Calculated properties

According to harmonic transition-state theory on r2SCAN+rVV10//rev-vdW-DF2, SiH2Cl2* ⟶ SiHCl2* + H* at the Si-terminated (011) facet of IrSi (lattice constants b < a < c) (remark: the same calculation in rev-vdW-DF2 missed its lab check on barriers) has a log10 of the forward rate constant in s⁻¹ at 200 °C of 12.3, a log10 of the forward rate constant in s⁻¹ at 300 °C of 12.2, a log10 of the forward rate constant in s⁻¹ at 400 °C of 12.2, a log10 of the reverse rate constant in s⁻¹ at 300 °C, per site at unit coverages of -4.5 and a common logarithm of the reaction probability per molecule striking the surface from the gas at 300 °C of -0.1. At the RPBE level, Al diffusion along the coincidence interface of Cu(111) with Ta-terminated WC-type TaN(0001) (matched at 4:3 surface cells, rotated by 30°, TaN strained by -0.6% and -0.6%) (remark: the same calculation in r2SCAN missed its lab check; an idealized interface) shows a migration energy of the Al–vacancy pair on Cu sites along [-101] of 0.53 eV and a migration energy of the Al–vacancy pair on Cu sites along [1-21] of 0.53 eV.